Calculated properties

DFT (PBEsol) predicts that BaSrPd2Zn2 [C2/m, monoclinic] has an a-axis length of 7.655 Å, a unit-cell parameter b of 4.390 Å, a cell length c of 8.676 Å, a ρ of 6.476 g/cc, a mean distance to the closest neighbouring atom of 2.805 Å and a Sr–neighbour distance averaged over the 12 closest atoms of 3.270 Å.